First-principles data

ScAgCuIn [F-43m], (110) surface, 11.5 Å film
functional: HSE12
remark: doubtful: it includes the strain energy of another functional's geometry
surface formation energy: 1.29 J/m^2

Y2SbTe [P4/mmm], (110) face, 15.3 Å thick film
functional: r²SCAN
surface formation energy: 0.51 J/m^2

AlMoWTi [F-43m], (110) face, 8.8 Å thick film
functional: HSE06
remark: doubtful: it includes the strain energy of another functional's geometry
surface formation energy: 2.34 J/m^2

TiCo [Cmcm], (001) surface, 4.0 Å film
functional: LDA
remark: doubtful: it includes the strain energy of another functional's geometry
surface formation energy: 2.39 J/m^2

ScYSe2 [P-3m1], (11-20) face, 9.5 Å thick film
functional: GGA-PBEsol
surface formation energy: 1.04 J/m^2

orthorhombic NaBF4, (100) face, 6.8 Å thick film
functional: optB88-vdW
surface formation energy: 0.25 J/m^2

Ga2ZnTi5 [I4/mmm], (100) face, 4.0 Å thick film
functional: HISS
remark: doubtful: it includes the strain energy of another functional's geometry
surface formation energy: 1.80 J/m^2

Sn4Cu2Ni [C2/m], (010) face, 10.3 Å thick film
functional: TM
remark: doubtful: it includes the strain energy of another functional's geometry
surface formation energy: 1.13 J/m^2

IrVNbTi [F-43m], (110) face, 10.9 Å thick film
functional: MACE-MPA-0 (machine-learned potential)
surface formation energy: 2.27 J/m^2

InAgMg2S4 [Cm], (010) face, 8.1 Å thick film
functional: GGA-PBEsol
surface formation energy: 0.48 J/m^2

FeCo8Ni3 [P-31m], (10-10) surface, 7.4 Å film
functional: optB88-vdW
remark: doubtful: it includes the strain energy of another functional's geometry
surface formation energy: 2.97 J/m^2

Al3Cu [R-3m], (11-20) face, 4.2 Å thick film
functional: HSE06
remark: doubtful: it includes the strain energy of another functional's geometry
surface formation energy: 1.13 J/m^2

Hg2MgTe3 [Cmc21], (100) face, 6.9 Å thick film
functional: LDA
remark: doubtful: it includes the strain energy of another functional's geometry
surface formation energy: 0.23 J/m^2

NbBa2N3 [C2/c], (001) face, 6.6 Å thick film
functional: HSE06
surface formation energy: 0.67 J/m^2

RhCaP [P213], (001) face, 9.2 Å thick film
functional: SevenNet-0 (machine-learned potential)
surface formation energy: 1.00 J/m^2

CuYSrS3 [P21/m], (010) face, 7.7 Å thick film
functional: r2SCAN+D3(BJ)
remark: doubtful: it includes the strain energy of another functional's geometry
surface formation energy: 1.03 J/m^2

V2Ru2Ga [Cmcm], (001) surface, 8.3 Å film
functional: PET-MAD-S 1.6 (machine-learned potential)
surface formation energy: 2.34 J/m^2

SnNi2BaSb [P4/nmm], (100) face, 9.0 Å thick film
functional: r2SCAN+rVV10
surface formation energy: 0.98 J/m^2

InY2La [I-4m2], (100) face, 9.5 Å thick film
functional: r2SCAN+SOC
remark: doubtful: it includes the strain energy of another functional's geometry
surface formation energy: 0.89 J/m^2

ZnCuY [P-62m], (10-10) face, 12.2 Å thick film
functional: PET-MAD-S 1.6 (machine-learned potential)
surface formation energy: 1.54 J/m^2

Ca2CdO3 [P-3m1], (10-10) surface, 5.9 Å film
functional: MACE-MPA-0 (machine-learned potential)
surface formation energy: 1.32 J/m^2

Ru2GdB2 [Fddd], (001) face, 9.7 Å thick film
functional: r²SCAN
remark: doubtful: it includes the strain energy of another functional's geometry
surface formation energy: 2.20 J/m^2

Bi2InS4Cl [C2/m], (010) surface, 5.8 Å film
functional: r²SCAN
surface formation energy: 0.58 J/m^2

CoNiCu [P4mm], (110) surface, 6.9 Å film
functional: HSE06
remark: doubtful: it includes the strain energy of another functional's geometry
surface formation energy: 1.39 J/m^2

Cs2SbOF5 [I4mm], (100) face, 12.6 Å thick film
functional: r2SCAN+D3(BJ)
surface formation energy: 0.20 J/m^2

USb [Pm-3m], (110) face, 13.0 Å thick film
functional: MACE-MPA-0 (machine-learned potential)
surface formation energy: 0.74 J/m^2

Ni3Pd4TiGe4 [P-42m], (001) face, 6.4 Å thick film
functional: MACE-MPA-0 (machine-learned potential)
surface formation energy: 0.87 J/m^2

Ni2Cr [I4/mmm], (001) face, 5.3 Å thick film
functional: GGA-PBEsol
surface formation energy: 2.57 J/m^2

RhRuZr4 [P4/mmm], (101) face, 15.6 Å thick film
functional: GGA-PBEsol
surface formation energy: 2.12 J/m^2

CuRu [P-6m2], (11-20) face, 7.8 Å thick film
functional: BLYP
remark: doubtful: it includes the strain energy of another functional's geometry
surface formation energy: 1.38 J/m^2

Al8Cu2Co3 [Cmmm], (110) face, 6.5 Å thick film
functional: PET-OMat-S (machine-learned potential)
surface formation energy: 1.30 J/m^2

Y3GeTe2 [Immm], (100) face, 4.2 Å thick film
functional: HISS
remark: doubtful: it includes the strain energy of another functional's geometry
surface formation energy: 0.95 J/m^2